Calculated properties

[r2SCAN+rVV10] MgSb₂O₆(101) covered by Ni₃C(011̄2): shortest distance across = 1.87 Å, interface dipole = -1.26 eV
[r2SCAN+rVV10] Pm-3m LaAlO3(110) on P63/mmc WS2(0001): work of separation = 0.401 J/m², shortest distance across = 2.85 Å, interface dipole = 0.0186 eV
[r2SCAN+rVV10 with HSE06 band edges] film of AuSn₄(010) on NaBr(100) (remark: this method failed a lab check: a barrier's change between two metals on one substrate): electron barrier = 2.54 eV, hole barrier = 2.80 eV
[r2SCAN+rVV10] CaCl₂(010) covered by Al(111): shortest distance across = 2.49 Å, interface dipole = -0.568 eV
[r2SCAN+rVV10] CuGaS₂(101) covered by BeO(112̄0): work of separation = 0.336 J/m², shortest distance across = 2.08 Å, interface dipole = -0.498 eV
[r2SCAN+rVV10 with HSE06 band edges] Fm-3m CaF2(110) on F-43m SiC(110): valence offset (film less substrate) = -5.23 eV, conduction offset (film less substrate) = 2.04 eV
[r2SCAN] BiScHf₂O₈ (space group P2): bulk modulus = 167 GPa
[r2SCAN+rVV10] BP(100) covered by Cd(101̄0), coincidence cell 2: shortest distance across = 2.30 Å, interface dipole = -1.42 eV
[r2SCAN+rVV10] HfSi(110) covered by RuO₂(100): work of separation = 4.05 J/m², shortest distance across = 1.75 Å, contact potential = 1.99 eV
[r2SCAN+rVV10 with HSE06 band edges] SiGe(110) with a Ca₂SnO₄(101) overlayer: valence offset (film less substrate) = -3.19 eV, conduction offset (film less substrate) = 0.280 eV
[r2SCAN+rVV10] Ru(0001) covered by Os(0001): work of separation = 6.74 J/m², shortest distance across = 2.65 Å, contact potential = 0.382 eV
[r2SCAN] CdGeN₂ (cadmium germanium nitride) (space group Pna2₁): magnetic moment = 0.00 μB per atom